{"compound": "ScSr4O5", "space_group": "I4/m", "method": "r²SCAN", "ΔHf [eV/atom]": -3.0}
{"compound": "LaCo2AlO5", "space_group": "P63/mmc", "method": "r²SCAN+U", "ΔHf [eV/atom]": -2.4}
{"compound": "Ta2Ru3Sr5KO18", "space_group": "R3", "method": "r²SCAN", "ΔHf [eV/atom]": -2.5}
{"compound": "Fe3AsO6", "space_group": "Cm", "method": "r²SCAN+U", "ΔHf [eV/atom]": -1.4}